With PW6B95-D3(BJ)//ωB97X-D3(BJ), we obtain for the gas-phase reaction RuO4 + Si(OOH)(OSiH3)3 → RuO3(OOSi(OSiH3)3)(OH) (second reactant: a molecular model of a hydroperoxide; surface modeled: silica) (remark: not checked against measurements; a species has a lower, rearranged form) a ΔH$_{r}$(T = 298 K) of 60.0 kJ mol⁻¹.
Calculations on a lone Rh adatom on an Sn-doped Rh(111) surface (1/4 of top-layer sites substituted) with transition-state theory on RPBE with PBEsol's prefactor (remark: not checked against measurements; the added element's arrangement is assumed) yield a hopping rate per path in the easiest direction at 25 °C of 4.9e+07 s⁻¹, a hopping rate per path in the easiest direction at 100 °C of 3.9e+08 s⁻¹, a hopping rate per path in the easiest direction at 250 °C of 4.2e+09 s⁻¹ and a hopping rate per path in the easiest direction at 400 °C of 1.5e+10 s⁻¹.
Calculations on cleavage on the (110) plane of Si$_{2}$W in No. 139 (C11b structure, cut between atomic planes 2.27 Å apart, with W and Si outermost on both sides) with r2SCAN yield a normal traction T$_{n}$ at rigid opening δ = 0.15 Å of 21.8 GPa, a normal traction T$_{n}$ at rigid opening δ = 0.3 Å of 33.4 GPa, a normal traction T$_{n}$ at rigid opening δ = 0.45 Å of 38.2 GPa, a normal traction T$_{n}$ at rigid opening δ = 0.54 Å of 38.9 GPa, a normal traction T$_{n}$ at rigid opening δ = 0.6 Å of 38.7 GPa and a normal traction T$_{n}$ at rigid opening δ = 0.8 Å of 35.3 GPa.
Calculations on the Al_Cu defect 1.8 Å below the Cu(100) surface with rev-vdW-DF2 yield a vertical position of Al above the clean surface's outermost atoms of -1.71 angstrom, an off-site relaxation distance of aluminum of 0.04 angstrom, a minimum Al–Cu interatomic distance of 2.53 angstrom, a net Bader charge of Al of 1.60 e and a max. host atom displacement of 0.06 angstrom.
With ωB97M-V//ωB97X-D3(BJ), we obtain for the gas-phase dissociation HfH(NMe2)3⁻ → HfH(NMe2)2 + NMe2⁻ (remark: not checked against measurements; more diffuse functions might bind the anion more; the ion is at best metastable) an energy of dissociation at 0 K of 3.17 eV.
Calculations on an O atom (bonded to 3 In and 1 Ga; to 2 In and 1 Ga without the defect; 3.62 Å from the defect) at an O vacancy (charge 0; the missing O was bonded to 2 Ga and 1 Zn; nearest metals Zn at 1.4 Å, Ga at 1.6 Å, Ga at 2.6 Å, Ga at 3.2 Å and Zn at 3.5 Å) in amorphous InGaZnO$_{4}$ generated with a cooling rate of 3 K/ps with HSE06 on r2SCAN geometries (remark: such values missed their lab check; a learned potential made the glass) yield an electric quadrupole coupling constant C_Q of the O-17 nucleus of 3.95 MHz.
With RPBE on rescaled PBEsol geometries, we obtain for the Co(01$\bar{1}$8) surface in No. 194 (unreconstructed, vicinal to (0001)) (remark: not checked against measurements) an E$_{surf}$ of 2.09 J/m². In the lab, Co (Fm-3m) shows a mean surface energy of 2.282 J/m² (high temperature, near melting point).
Calculations on gaseous ReOBr⁺ (quartet, cation of: bromooxorhenium) with ωB97X-D3(BJ) yield an E$_{ZPE}$ of 0.099 eV.